PET-OMat-S (machine-learned potential) gives InTa7 (Cmmm) a lowest optical-branch frequency at the BZ center (negative for an imaginary mode) of 84.03 1/cm.
PET-OMat-S (machine-learned potential) predicts that MgCo2BiO6 (R3) has a lowest optical-branch frequency at the BZ center (negative for an imaginary mode) of 136.3 1/cm.